crystal	case	method	remark	shortest lattice parameter of the pseudocubic cell [angstrom]	median of the three pseudocubic lattice parameters [angstrom]	longest pseudocubic lattice constant [angstrom]
polar Pca2₁ phase of ZrO2 with 6.25 cat.% Ge	clamped to the polar phase's (111) plane at -1% biaxial strain, in its own lowest orientation, one quasi-random Zr30Ge2O64 cell	r²SCAN	not checked against measurements	5.035	5.056	5.308
Al-doped Pbcn HfO2 (6.25 cat.% Al) with compensating O vacancies on 1.56% of O sites	clamped to the polar phase's (001) plane at -1% biaxial strain, in its own lowest orientation, one quasi-random Hf30Al2O63 cell	r²SCAN+rVV10	not checked against measurements	4.948	5.171	5.601
HfO2 + 3.12 at.% Gd + 3.12 at.% Ta (cation basis), orthorhombic Pbca, antipolar	stress-free, one quasi-random Hf30GdTaO64 cell	r²SCAN+rVV10	not checked against measurements	5.000	5.055	5.226
Y:HfO2, tetragonal P42/nmc, 6.25% cation-site substitution with 1.56% compensating and 1.56% additional uncompensated O-site vacancies	stress-free, one quasi-random Hf30Y2O62 cell	r²SCAN	not checked against measurements; the tetragonal cell is distorted, and is tetragonal only on average	5.086	5.100	5.178
monoclinic (P21/c) ZrO2 with Y on 6.25% of the cation sites and compensating vacancies on 1.56% of the O sites, with the dopants filling adjacent cation planes in turn, normal to the polar phase's c axis	stress-free, Zr30Y2O63 cell	r²SCAN+rVV10	-	5.160	5.234	5.320
Hf0.5Zr0.5O2:Gd,F (Pbcn, Gd cation fraction 3.12%, F anion fraction 1.56%)	stress-free, one quasi-random Zr16Hf15GdO63F cell	r²SCAN+rVV10	not checked against measurements	4.985	5.203	5.664
tetragonal (P42/nmc) ZrO2 with La on 6.25% of the cation sites and V on 6.25% of the cation sites	stress-free, one quasi-random Zr28La2V2O64 cell	r²SCAN	not checked against measurements; the tetragonal cell is distorted, and is tetragonal only on average	5.124	5.155	5.246
monoclinic (P21/c) HfO2 with Co on 9.38% of the cation sites and compensating vacancies on 4.69% of the O sites	stress-free, one quasi-random Hf29Co3O61 cell	HSE06	not checked against measurements	5.134	5.134	5.291
La:Hf0.5Zr0.5O2 in the antipolar Pbca phase, 6.25 cation% La, with compensating V_O on 1.56% of O sites	clamped to the polar phase's (001) plane at -3% biaxial strain, in its own lowest orientation, one quasi-random Hf15Zr15La2O63 cell	PBEsol	not checked against measurements	4.908	5.113	5.311
ZrO2 with the monoclinic P21/c structure, N incorporated on 3.12% of anion sites, O-site vacancies (1.56%) providing charge compensation	clamped to the polar phase's (111) plane at -2% biaxial strain, in its own lowest orientation, Zr32O61N2 cell	PBEsol	not checked against measurements; the monoclinic phase is strongly distorted	5.063	5.158	5.341
tetragonal (P42/nmc) ZrO2 with Lu on 6.25% of the cation sites and compensating vacancies on 1.56% of the O sites	clamped to the polar phase's (111) plane at 0% biaxial strain, in its own lowest orientation, one quasi-random Zr30Lu2O63 cell	r²SCAN	not checked against measurements	5.100	5.108	5.218
tetragonal P42/nmc Hf0.5Zr0.5O2 co-doped with La on 3.12% of cation sites and F on 1.56% of anion sites	stress-free, one quasi-random Zr16Hf15LaO63F cell	PBEsol	not checked against measurements	5.079	5.084	5.193
ZrO2 in the tetragonal P42/nmc structure with Sr replacing 3.12% of the cations, charge-balanced by vacancies on 1.56% of the O sites	clamped to the polar phase's (111) plane at -1% biaxial strain, in its own lowest orientation, one quasi-random Zr31SrO63 cell	r²SCAN+rVV10	not checked against measurements	5.093	5.094	5.200
monoclinic polymorph of HfO2 (space group P21/c)	clamped to the polar phase's (101) plane at +2% biaxial strain, in its own lowest orientation	LDA	not checked against measurements	4.949	5.036	5.077
Al:ZrO2 in the antipolar Pbca phase, 6.25 cation% Al, with compensating V_O on 1.56% of O sites	clamped to the polar phase's (001) plane at -2% biaxial strain, in its own lowest orientation, one quasi-random Zr30Al2O63 cell	r²SCAN+rVV10	not checked against measurements	4.943	5.151	5.238
antipolar orthorhombic (Pbca) ZrO2 with uncompensated vacancies on 3.12% of the O sites	stress-free, Zr32O62 cell	r²SCAN+rVV10	not checked against measurements	5.033	5.064	5.261